Simulation summary

| crystal | symmetry | system | method | remark | result | observed |
|---|---|---|---|---|---|---|
| SrSc2ZrO6 | No. 155 | - | revPBE | - | hole effective mass (harmonic mean over directions) 0.885 mₑ | - |
| ZrSnS3Se | No. 156 | +1.5% [1-100] uniaxial strain | PBE+D3(BJ) | - | hole effective mass (harmonic mean over directions) 0.306 mₑ; elastic strain energy 1.770 meV per atom; uniaxial normal stress (compression negative) 1.698 GPa | - |
| Ge2CO6 | C2 | +4.5% shear strain between [010] and [100] | r2SCAN | - | hole effective mass (harmonic mean over directions) 3.549 mₑ | - |
| Sr2H3I | P-3m1 | - | r2SCAN | - | hole effective mass (harmonic mean over directions) 0.372 mₑ | - |
| ScAgZr2O6 | No. 121 | - | PBEsol | doubtful | hole effective mass (harmonic mean over directions) 1.570 mₑ | - |
| Hf2TiVO8 | No. 6 | - | PBE | doubtful: the gap is so narrow that the bands may be inverted | hole effective mass (harmonic mean over directions) 5.363 mₑ | - |
| ScGe2SbTe5 | No. 156 | - | PBEsol | - | hole effective mass (harmonic mean over directions) 0.119 mₑ | - |
| CsPbCl2Br | P4/mmm | -1% uniaxial strain along [100] | SCAN | - | hole effective mass (harmonic mean over directions) 0.174 mₑ | - |
| Bi2ScAlO6 | No. 123 | pressure: 10 GPa | PBEsol | doubtful | hole effective mass (harmonic mean over directions) 1.275 mₑ | - |
| YGa2N3 | P-3m1 | - | r2SCAN+rVV10 | doubtful | hole effective mass (harmonic mean over directions) 0.714 mₑ | - |
| ZnCdSn2O6 | No. 8 | -2.25% [001] uniaxial strain | PBE | doubtful | hole effective mass (harmonic mean over directions) 5.927 mₑ | - |
| Al2PAs | No. 160 | - | PW91 | - | hole effective mass (harmonic mean over directions) 0.278 mₑ | - |
| ScYO3 | R3c | - | PBE | doubtful | hole effective mass (harmonic mean over directions) 3.124 mₑ | - |
| MoSeTe | No. 160 | applied [1-100]–[0001] shear of +4.5% | PBE+D3(BJ) | - | hole effective mass (harmonic mean over directions) 1.050 mₑ; elastic strain energy 4.252 meV per atom; shearing stress (τ) 1.460 GPa | - |
| 8H-ZnS | P63mc | -1.5% biaxial strain in the (10-10) plane, other dimensions held | LDA | - | hole effective mass (harmonic mean over directions) 0.375 mₑ | unstrained ZnS (wurtzite, P63mc): hole mass = 0.6 m_e |
| Mg2STe | No. 160 | - | PBE | doubtful | hole effective mass (harmonic mean over directions) 0.439 mₑ | - |
| Ge2SSe | No. 11 | - | rev-vdW-DF2 | - | hole effective mass (harmonic mean over directions) 0.477 mₑ | - |
| Lu2HfSiO7 | No. 8 | - | PBE | doubtful | hole effective mass (harmonic mean over directions) 1.545 mₑ | - |
| Na2AuCuO4 | Amm2 | - | mBJ | - | hole effective mass (harmonic mean over directions) 2.667 mₑ | - |
| arsenic triiodide | No. 148 | +1.6% [1-100] uniaxial strain | r2SCAN+D3(BJ) | doubtful | hole effective mass (harmonic mean over directions) 1.510 mₑ | - |
| Ge2Zr3O10 | R-3m | at 2 GPa | mBJ | - | hole effective mass (harmonic mean over directions) 1.134 mₑ | - |
| In4Ga3AlN8 | No. 6 | applied [001]–[010] shear of +1.5% | AM05 | - | hole effective mass (harmonic mean over directions) 0.252 mₑ; elastic strain energy 0.546 meV per atom; shearing stress (τ) 0.866 GPa | - |
| Lu2AsPO8 | I-4m2 | - | PBE | - | hole effective mass (harmonic mean over directions) 3.730 mₑ | - |
| Sc3InGa2N6 | No. 5 | - | PBEsol | - | hole effective mass (harmonic mean over directions) 0.502 mₑ | - |
| LiAgF4 | No. 14 | +3% [100] uniaxial strain | PBEsol | doubtful | hole effective mass (harmonic mean over directions) 4.680 mₑ | - |
| lithium ditungstate | No. 2 | under biaxial strain of +2% in the (001) plane | PBEsol | doubtful: two programs disagree under PBEsol | hole effective mass (harmonic mean over directions) 4.897 mₑ | - |
| Hf2PdPtGeSi | No. 25 | - | PBE | - | hole effective mass (harmonic mean over directions) 0.423 mₑ | - |
| Cd4SeTe3 | No. 8 | - | PW91 | - | hole effective mass (harmonic mean over directions) 0.154 mₑ | - |
| GaAlN2 | No. 156 | +1.5% [0001] uniaxial strain | PBE | - | hole effective mass (harmonic mean over directions) 0.685 mₑ; elastic strain energy 2.551 meV per atom; uniaxial normal stress (compression negative) 4.998 GPa | - |
| YLuO3 | No. 164 | lattice parameters set to LaLuO3 values | PBE | doubtful | hole effective mass (harmonic mean over directions) 1.152 mₑ | - |
| AlBNAs | No. 187 | +1% biaxial strain parallel to (0001), zero out-of-plane strain | PBE+D3 | - | hole effective mass (harmonic mean over directions) 1.081 mₑ; elastic strain energy 4.833 meV per atom; average in-plane stress (tensile positive) 4.811 GPa | - |
| GeSi3 | No. 156 | under biaxial strain of +3% in the (0001) plane | r2SCAN | - | hole effective mass (harmonic mean over directions) 0.190 mₑ; elastic strain energy 25.05 meV per atom; average in-plane stress (tensile positive) 6.172 GPa | - |